Calculated properties

Within HSE06 on r2SCAN geometries, an O atom (bonded to 2 Ga and 1 Zn at 1.81 to 2.12 Å) in low-density amorphous InGaZnO4 (5.24 g/cm³) (quenched, defect-free, sample ID 6) (remark: such values missed their lab check; a learned potential made the glass) is found to have a ¹⁷O QCC (C_Q) of 5.74 MHz.